1. Ti2WAl5 (Pmm2), +1% biaxial strain in the (001) plane: EAM (force field) volume 17.3 Å³ per atom
2. CoMnPd2 (Pmmm, #47), under uniaxial strain of +0.5% in the [001] direction: AM05 volume 13.3 Å³ per atom
3. BaK2S2 (P-3m1, #164): PBE volume 33.4 Å³ per atom
4. CaCr2F10Sr (I4/mmm, #139): PBE+U volume 12.2 Å³ per atom